{"compound": "a free-standing (001) film of 6 cation layers cut from polar orthorhombic (Pca21) HfO2", "system": "polar axis c, with 4 H2O taken up on each face per 26 Å² cell, faces named by its polarization as cut", "method": "one-shot HSE06 on r²SCAN+rVV10 orbitals and geometries", "remark": "not checked against measurements; the film left that phase as it relaxed, and what it became depends on the search", "surface excess energy per unit area relative to the parent crystal and gaseous H2O at 0 K, averaged over both sides [J m-2]": -0.791, "energy above the monoclinic bulk (space group P21/c), with H2O referenced to the free molecule at 0 K [meV per cation]": -143.8}